With PBE+D3, we obtain for Bi2O2Te (space group I4/mmm) a density of states within about 0.4 eV of the Fermi energy of 0.062 states/eV per atom.
With PBE+D3(BJ), we obtain for a free-standing 2D crystal of ordered In0.5Ga0.5S (bilayer, 180° twist, S on top of In) a lattice constant a of 3.726 Å, an average nearest-neighbor distance of 2.446 Å, an out-of-plane distance between the outermost atoms of 12.90 Å and an interlayer separation d (center to center) of 7.952 Å.
Calculations on ordered ScTa0.5Nb0.5O4 (space group Cmmm, no. 65) (2:2 superlattice) with PBE yield an electron effective mass of 0.99 m0.
With r2SCAN, we obtain for cubic perovskite cesium tribromogermanate a mass per unit volume of 4.369 g cm⁻³, an average nearest-neighbor distance of 2.995 Å, a lattice constant a of 5.531 Å and an average nearest-neighbor distance around Ge (CN = 6) of 2.766 Å.
Calculations on ordered Hf0.5Zr0.5 (space group P-6m2, no. 187) (1:1 superlattice) with r²SCAN+SOC yield a density of states within about 0.4 eV of the Fermi energy of 0.874 states/eV per atom.
With PBE, we obtain for AuAgSn2 intermetallic (space group Pmma, no. 51) a density of states within about 0.4 eV of the Fermi energy of 0.353 states/eV per atom.
With optB86b-vdW, we obtain for ordered Hf0.5Ti0.5Si0.5Ge0.5 (space group Pmmm, no. 47) (1:1 superlattice) an average volume per atom of 16.8 Å^3/atom.
With PBE+D3(BJ), we obtain for ordered In0.5Ga0.25Al0.25Sb0.5As0.5 (space group Pm, no. 6) (1:1 superlattice) (remark: doubtful: it includes the strain energy of another functional's geometry) a heat of formation of -0.12 eV atom⁻¹.
In the lab, GaAs (phase not stated) shows a band gap of 1.43 eV (E0 gap). With HSE06@PBE, we obtain for GaAs (space group R-3m) a computed E_gap of 0.74 eV.
Calculations on ordered In0.5Ga0.25Al0.25P (space group Pmm2, no. 25) with GFN1-xTB (tight binding) yield an average volume per atom of 23.8 Å^3/atom.
Calculations on a sheet of GaSe (two layers, parallel, Se over Se) with rev-vdW-DF2 yield a bilayer E_bind per unit area of 0.159 J/m2.
With SevenNet-0 (machine-learned potential), we obtain for TaSnC2 (tantalum tin carbide) (space group P3m1, no. 156) (2:2 superlattice) a bulk modulus B0 of 160 GPa.
With PBE, we obtain for ordered Mo0.5W0.5N (space group P3m1, no. 156) (2:2 superlattice) an average volume per atom of 10.2 Å^3/atom.
Calculations on HgZnTeSe (space group R3m) with Stillinger-Weber (force field) yield an average volume per atom of 27.7 Å^3/atom.
With PBE, we obtain for ordered Zn0.5Cd0.5Te (space group P3m1, no. 156) (3:3 superlattice) an electron effective mass of 0.06 m0.
Calculations on MnFe3Ni3Co (space group Amm2) (1 + 1 superlattice) with r²SCAN+rVV10 yield a density of states within about 0.4 eV of the Fermi energy of 0.888 states/eV per atom, a spin polarisation near the Fermi level of -69.42 % and a maximum spin magnetic moment on a single atom of 3.499 μ_B.